First-principles data

SrCrF$_6$ [R$\bar{3}$, #148] by r2SCAN+U => bulk over shear modulus 1.56, longitudinal sound speed 2.63 km/s, transverse sound speed 1.55 km/s, mean sound speed 1.71 km/s, Debye temperature 207 K, minimum lattice thermal conductivity 0.53 W/(m K)
Sc$_2$CuSi$_2$ [C2/m, #12] by DFT-r2SCAN => magnetisation 0.059 T, spin polarisation at Fermi level -36 %
PdPtZn$_3$Sn$_2$ [P6$_3$/mmc, #194] by DFT-r2SCAN => plasma frequency 5.83 eV, rms Fermi velocity 9.83 ×10⁵ m/s, resistivity times mean free path 14.5 ×10⁻¹⁶ Ω m², lowest plasma frequency 4.70 eV, highest plasma frequency 6.32 eV, resistivity times mean free path along best axis 12.4 ×10⁻¹⁶ Ω m²
C14H12ClNO2 [P-1] by DFT-HSE06 => calculated band gap 3.3 eV
FePt$_4$CuGa$_2$ [P4/mmm, #123] by DFT-r2SCAN (remark: elastically unstable) => elastic constant (C11) 313 GPa, elastic constant (C12) 134 GPa, elastic constant (C13) 153 GPa, elastic constant (C33) 369 GPa, elastic constant (C44) 64.2 GPa, elastic constant (C66) -8.0 GPa
Ba3Zn4Sn2 [C2/m] by DFT-r2SCAN => plasma frequency 2.30 eV, rms Fermi velocity 3.86 ×10⁵ m/s, resistivity times mean free path 42.0 ×10⁻¹⁶ Ω m², lowest plasma frequency 1.48 eV, highest plasma frequency 2.74 eV, resistivity times mean free path along best axis 33.5 ×10⁻¹⁶ Ω m²
CsEuW$_2$O$_8$ [C2/c, #15] by DFT-r2SCAN => calculated least direct gap 0.48 eV, calculated band gap with spin-orbit coupling 0.50 eV
V$_3$Ga [Cmcm, #63] by DFT-r2SCAN => formation energy -0.2 eV/atom
KTlPbO$_2$ [C2/m, #12] by DFT-HSE06 => calculated band gap 1.9 eV
TiMo$_8$ [I4/mmm, #139] by DFT-r2SCAN => permittivity at 633 nm (ε1) -0.13, permittivity at 633 nm (ε2) 28
V$_3$Mn$_3$Si$_2$ [R32, #155] by DFT-r2SCAN => mean interband ε2 from 800 to 2500 nm 39
La$_2$Cu$_4$GaSi$_3$ [P$\bar{4}$m2, #115] by DFT-r2SCAN => shear modulus 63.9 GPa, Young's modulus 160 GPa, Poisson ratio 0.25, density 6.59 g/cm³, hydrostatic bulk modulus 108 GPa, universal anisotropy index 0.50
ScHfBi [I4/mmm, #139] by DFT-r2SCAN => states at Fermi level with spin-orbit coupling 0.96 per eV per atom
BaAu$_3$P [Cmcm, #63] by DFT-r2SCAN => states at the Fermi level per eV per atom of its element (Ba 5d) 0.47, states at the Fermi level per eV per atom of its element (Au 5d) 0.12, states at the Fermi level per eV per atom of its element (P 3p) 0.58
TlRa$_2$SbO$_6$ [Fm$\bar{3}$m, #225] by DFT-r2SCAN => mean Bader basin volume (Tl) 14.6 Å³, mean Bader basin volume (Ra) 25.2 Å³, mean Bader basin volume (Sb) 8.9 Å³, mean Bader basin volume (O) 13.4 Å³
Fr$_2$RbTaPo$_4$ [I$\bar{4}$2m, #121] by r2SCAN+rVV10 => electron mass (in the ab plane) 0.86 m_e, electron mass (along c) 0.96 m_e
Tl3AgF6 [C2/m] by r2SCAN + SOC => valence spin splitting 0.00 meV, valence spin splitting coefficient α 0.00 eV Å, conduction spin splitting 0.00 meV, conduction spin splitting coefficient α 0.00 eV Å
Ca$_3$Y$_3$ScS$_8$ [R$\bar{3}$m, #166] by DFT-r2SCAN => nearest neighbours (Sc–S) 2.64 Å, nearest neighbours (Y–S) 2.75 Å, nearest neighbours (Ca–S) 2.80 Å
C16H14Cl2Cu2N2O2 [P21/c] by r2SCAN+rVV10 => elastic constant (C46) 1.4 GPa
BaCuCrS$_3$ [Cmcm, #63] by DFT-r2SCAN => mean spins with what they induce (Cr) 3 μB
MgV$_2$O$_4$ [I4$_1$/a, #88] by r2SCAN+U shifted to the HSE06 gap => onset of direct absorption at 1 per μm 2.97 eV, calculated onset above band gap 0.17 eV, onset of direct absorption at 10 per μm 3.00 eV, direct absorption at 589 nm 0.00 per μm, efficiency of an ideal solar cell 0.5 μm thick by direct absorption 4.2 %
TiTaO$_4$ [P2$_1$/c, #14] by DFT-HSE06 => calculated band gap 1.8 eV
C$_{13}$H$_{20}$O$_2$ [Cc, #9] by r2SCAN+rVV10 => distance to the next valence band 0.00 eV
Rb3DyCl6 [P21/c] by r2SCAN+rVV10 => electron mass (along b) 1.9 m_e, electron mass (at 4° from c) 2.8 m_e, electron mass (at 4° from the normal to the bc plane) 4.2 m_e
LaMnAl11O19 [P63mc] by r2SCAN+U => nearest neighbours (Al–O) 1.77 Å, nearest neighbours (Mn–O) 1.97 Å, nearest neighbours (La–O) 2.66 Å
Sr5Zn4Ga [P4/mmm] by DFT-r2SCAN => permittivity at 633 nm (ε1) -7.8, permittivity at 633 nm (ε2) 13
Cu$_2$Ga$_2$Te$_3$Se [C2, #5] by r2SCAN+rVV10 => field gradient Vzz (Cu) 0.84 ×10²¹ V/m², field gradient's asymmetry (Cu) 0.79, quadrupole coupling size (Cu) 4.48 MHz, highest NQR line (Cu) 2.46 MHz, field gradient Vzz (Ga) 0.68 ×10²¹ V/m², field gradient's asymmetry (Ga) 0.88
Ca$_4$SiP [P4/mmm, #123] by DFT-r2SCAN => mean Bader charge (Ca) 1.32 e, mean Bader charge (Si) -2.88 e, mean Bader charge (P) -2.40 e
MgGa$_3$ [I4/mmm, #139] by DFT-r2SCAN => formation energy 0.0 eV/atom
Sc$_2$MnFeGe$_2$C [Cm, #8] by DFT-r2SCAN => elastic constant (C46) 0.5 GPa
La$_2$Pt$_3$GeSi$_4$ [P$\bar{4}$m2, #115] by DFT-r2SCAN => absorption of a small sphere in water (400 to 700 nm) 15 μm²/μm³, absorption of a small sphere in water (700 to 1350 nm) 5.7 μm²/μm³
TlCl$_3$ [C2/m, #12] by r2SCAN+rVV10 => electron mass (at 13° from the normal to the ab plane) 0.50 m_e, electron mass (at 13° from a) 0.62 m_e, electron mass (along b) 0.63 m_e